[r²SCAN] Nb2O11P2Sr (space group R-3m), (0001) surface plane, half a plane of Sr termination above O: calculated surface gap = 2.38 eV
[r²SCAN] Ba3Ho4O9 (space group R32), (0001) surface plane, Ho termination above 3 O (remark: 4f levels left out): calculated surface gap = 1.40 eV
[r²SCAN] CuMg2AlSe4 (space group I-42m), (001) surface, ending in half a plane of Mg over 2 Se: calculated surface gap = 1.49 eV
[r²SCAN] Mg2O4Pd (space group Cmmm), (0 1 0) surface plane, half a plane of PdO2 termination above O: calculated surface gap = 1.10 eV
[r²SCAN+rVV10] H10Mn3N4O2S8Sb4 (space group P-1), (1 0 0) surface plane, SbH2S termination above H: calculated surface gap = 1.14 eV
[r²SCAN] N2ScY (space group R-3m), (10-17) surface plane, half a plane of Y termination above N: calculated surface gap = 0.41 eV
[r²SCAN] Bi2O6S (space group C2/c), (2 0 -1) surface plane, O termination above 2 O: calculated surface gap = 3.34 eV
[r²SCAN+rVV10] Cl5K2MoO (space group Pnma), (1 0 0) surface plane, half a plane of Cl termination above Cl: calculated surface gap = 1.60 eV
[r²SCAN] Fe3O3Se2Sr2 (space group Pbam), (1 1 0) surface plane, half a plane of Fe termination above Se: calculated surface gap = 0.79 eV
[r²SCAN] ZrCuSiAs-type AsLaOZn (space group P4/nmm), (1 0 1) surface plane, As termination above ZnO: calculated surface gap = 0.75 eV
[r²SCAN] BiO9Ta3 (space group P21/m), (1 0 -2) surface plane, 2 O termination above 2 O and O: calculated surface gap = 2.78 eV
[r²SCAN+U] CaFeGaO4 (space group Cmcm), (0 0 1) surface plane, half a plane of CaO2 termination above FeGaO2, CaO2, FeGaO2, CaO2, FeGaO2, CaO2 and FeGaO2: calculated surface gap = 2.20 eV
[r²SCAN] ordered Mg0.25Zn0.75Se (space group P-43m), (1 0 0) surface plane, half a plane of Zn termination above 2 Se: calculated surface gap = 2.13 eV
[r²SCAN] InNaO8W2 (space group P2/c), (0 1 0) surface plane, 4 O termination above NaIn: calculated surface gap = 3.71 eV
[r²SCAN] BiCrO4F (space group C2/m), (110) surface, ending in F over O: calculated surface gap = 2.46 eV
[r²SCAN] Al5C3N (space group P63mc), (10-10) surface plane, Al3CN termination above Al4C4: calculated surface gap = 1.04 eV
[r²SCAN] CrLa2O6 (space group C2/c), (2 0 -1) surface plane, 2 O termination above O: calculated surface gap = 1.99 eV
[r²SCAN] BiGaPt2Zr2 (space group I-42d), (0 0 1) surface plane, half a plane of Pt termination above Zr2GaBi: calculated surface gap = 0.00 eV
[r²SCAN] Nb4O15Sr5 (space group P-3c1), (0001) surface plane, Sr termination above 3 O: calculated surface gap = 3.42 eV
[r²SCAN] GeO8Y4 (space group Pnma), (1 1 0) surface plane, O termination above YO, O and 2 O: calculated surface gap = 1.70 eV
[r²SCAN+U] LaCu3Fe4O12 (space group Im-3), (100) surface, ending in half a plane of Fe over 2 O: calculated surface gap = 0.36 eV
[r²SCAN] K2In2B2P4O16(OH)2 (space group P-1), (001) surface, ending in O over K: calculated surface gap = 4.10 eV
[r²SCAN] CdCu2S3SeSi (space group Cm), (0 1 0) surface plane, Cu termination above S: calculated surface gap = 1.24 eV
[r²SCAN+rVV10] AlCuSe2 (space group P42/m), (1 0 0) surface plane, half a plane of Cu termination above Se: calculated surface gap = 2.41 eV